With DFT (r2SCAN), we obtain for Ta2FeB2 (Immm) an energy of formation of -0.66 eV per atom.

With DFT (r2SCAN), we obtain for InHf (C2/m, #12) an energy of formation of -0.20 eV per atom.

With DFT (r2SCAN), we obtain for AgCrZrS4 (Cm) an energy of formation of -1.16 eV per atom.

Calculations on Bi4NiPa2 (P-4m2, #115) with r2SCAN+rVV10 yield an energy of formation of -0.34 eV per atom.

Calculations on HfNbV (Imma) with DFT (r2SCAN) yield an energy of formation of 0.03 eV per atom.

Calculations on ZrHfN2 (P4/mmm, #123) with DFT (r2SCAN) yield an energy of formation of -1.91 eV per atom.

With DFT (r2SCAN), we obtain for LiNdOSe (P4/nmm) an energy of formation of -2.61 eV per atom.

Calculations on Mg6Y5Ca (Immm, #71) with DFT (r2SCAN) yield an energy of formation of -0.10 eV per atom.

With r2SCAN+U, we obtain for Rh2CoGeO6 (R3, #146) an energy of formation of -1.32 eV per atom.

Calculations on Mo2CeSbO9 (C2/c, #15) with r2SCAN+U yield an energy of formation of -2.31 eV per atom.

With r2SCAN+U, we obtain for Cu2CoMn3P6O24 (P1, #1) an energy of formation of -2.03 eV per atom.

With DFT (r2SCAN), we obtain for ScOF (Pnma, #62) an energy of formation of -4.04 eV per atom.

With DFT (r2SCAN), we obtain for InAgTeS4 (Imma, #74) an energy of formation of -0.29 eV per atom.

With DFT (r2SCAN), we obtain for AuPtScY (P4mm, #99) an energy of formation of -1.08 eV per atom.

With DFT (r2SCAN), we obtain for FeNiIr4Ga2 (P4/mmm) an energy of formation of -0.29 eV per atom.

Calculations on Sn4Y10C3 (I4/mmm, #139) with DFT (r2SCAN) yield an energy of formation of -0.81 eV per atom.